- SrPt (P6₃/mmc, #194): r²SCAN stiffness coefficient c11 87.3 GPa, stiffness coefficient c12 38.7 GPa, stiffness coefficient c13 45.7 GPa, stiffness coefficient c33 137 GPa, stiffness coefficient c44 24.7 GPa